At the DFT (PBE) level, CoAuAg2 (space group Pmm2, no. 25) (on the lattice of IrAuAg2) shows a density of states within about 0.2 eV of the Fermi energy of 1.046 states/eV per atom, a spin polarization ratio near the Fermi energy of -73.85 % and a maximum site-projected spin moment of 1.850 Bohr magnetons.
According to r2SCAN+rVV10, L12 NbRu3 (space group Pm-3m, no. 221) has a density of states within about 0.2 eV of the Fermi energy of 1.045 states/eV per atom, a mean magnitude of the group velocity on the Fermi surface of 5.179 10⁵ m/s, an arithmetic mean of the Voigt and Reuss shear moduli of 139.5 GPa, a Hill-averaged Young's modulus of 361.7 GPa, a single-crystal elastic constant C11 of 416.9 GPa and a single-crystal elastic constant C12 of 235.1 GPa.
At the DFT-LDA level, Ta3NbC4 (space group R-3m) (+3% biaxial strain in the (0001) plane, other dimensions held) shows a density of states within about 0.2 eV of the Fermi energy of 0.362 states/eV per atom and a mean biaxial stress (tension positive) of 21.44 GPa.
At the DFT (PBE) level, an atomically thin sheet of CrTe2 (chromium ditelluride) (+2% uniaxial strain in its plane, at right angles to a shortest lattice vector) shows a density of states within about 0.2 eV of the Fermi energy of 0.556 states/eV per atom, a spin polarization ratio near the Fermi energy of 64.23 % and a maximum site-projected spin moment of 2.904 Bohr magnetons.
According to DFT-LDA, AuBi4 (space group Ccce) (on the lattice of AuSn4) has a density of states within about 0.2 eV of the Fermi energy of 0.467 states/eV per atom.
At the DFT-LDA level, Pt3PdGeSi3 (space group Pm, no. 6) (-1% uniaxial strain along [100]) shows a density of states within about 0.2 eV of the Fermi energy of 0.235 states/eV per atom, a strain energy E_s of 0.782 meV atom⁻¹ and an applied uniaxial stress (σ > 0 for tension) of -1.659 GPa.
At the r2SCAN+rVV10 level, Si3C (space group P-4m2, no. 115) shows a density of states within about 0.2 eV of the Fermi energy of 0.076 states/eV per atom.
According to DFT (PBEsol), Nb3Sn (niobium-tin) (space group Pm-3n, no. 223) (on the lattice of Nb3Ge) has a density of states within about 0.2 eV of the Fermi energy of 1.322 states/eV per atom.
According to r2SCAN meta-GGA, SnGe (space group Imm2) (remark: doubtful) has a density of states within about 0.2 eV of the Fermi energy of 0.067 states/eV per atom.
At the DFT (PBEsol) level, R8 Ge (space group R-3) (-2.25% biaxial strain in the (11-20) plane, other dimensions held) shows a density of states within about 0.2 eV of the Fermi energy of 0.127 states/eV per atom, a strain energy E_s of 10.71 meV atom⁻¹ and a mean biaxial stress (tension positive) of -3.839 GPa.
At the DFT-LDA level, Cu2OSe (space group P-4m2, no. 115) shows a density of states within about 0.2 eV of the Fermi energy of 0.437 states/eV per atom and a mean magnitude of the group velocity on the Fermi surface of 4.653 10⁵ m/s.
According to DFT (PBEsol), TiPtSi2 (space group P21/m) (+2.25% biaxial strain in the (001) plane) has a density of states within about 0.2 eV of the Fermi energy of 0.358 states/eV per atom, a strain energy E_s of 10.66 meV atom⁻¹ and a mean biaxial stress (tension positive) of 4.930 GPa.
According to rev-vdW-DF2, GaBAs2 (space group P-6m2, no. 187) has a density of states within about 0.2 eV of the Fermi energy of 0.040 states/eV per atom.
At the DFT-LDA level, rock-salt zirconium nitride (space group Fm-3m, no. 225) (-1.5% biaxial strain in the (001) plane) shows a density of states within about 0.2 eV of the Fermi energy of 0.308 states/eV per atom, a mean magnitude of the group velocity on the Fermi surface of 10.72 10⁵ m/s, a strain energy E_s of 11.96 meV atom⁻¹ and a mean biaxial stress (tension positive) of -11.48 GPa.
According to DFT (PBE), HfTi3N4 (space group C2/m, no. 12) (-1% biaxial strain in the (100) plane) has a density of states within about 0.2 eV of the Fermi energy of 0.415 states/eV per atom, a strain energy E_s of 3.271 meV atom⁻¹ and a mean biaxial stress (tension positive) of -5.142 GPa.
At the rVV10 level, PtLiSi (space group F-43m, no. 216) shows a density of states within about 0.2 eV of the Fermi energy of 0.444 states/eV per atom and a mean magnitude of the group velocity on the Fermi surface of 8.221 10⁵ m/s.